Simulation summary

| formula | method | remark | share of linked metal-oxygen polyhedra that share a corner [%] | share of linked metal-oxygen polyhedra that share an edge [%] | share of linked metal-oxygen polyhedra that share a face [%] |
|---|---|---|---|---|---|
| a-In-Ga-Zn-O with an In:Ga:Zn atomic ratio of 2:3:1 | r²SCAN | a learned potential made the glass | 82 | 18 | 0 |
| amorphous In-Sn oxide (In:Sn = 9:1) | r²SCAN | a learned potential made the glass; not checked against measurements | 67 | 31 | 2 |
| amorphous In-Ge oxide (In:Ge = 5:1) | r²SCAN | a learned potential made the glass; not checked against measurements | 71 | 28 | 1 |
| amorphous gallium zinc oxide with Ga:Zn = 1:5 | r²SCAN | a learned potential made the glass | 88 | 12 | 0 |
| amorphous In-Ga-Zn oxide (In:Ga:Zn = 5:1:3) | r²SCAN | a learned potential made the glass | 75 | 24 | 1 |
| amorphous indium scandium oxide with In:Sc = 5:1 | r²SCAN | a learned potential made the glass; not checked against measurements | 65 | 34 | 1 |
| amorphous In-Ga-Zn oxide (In:Ga:Zn = 2:1:2) | r²SCAN | a learned potential made the glass | 79 | 20 | 0 |
| amorphous In-Ga oxide (In:Ga = 1:1) | r²SCAN | a learned potential made the glass | 78 | 21 | 1 |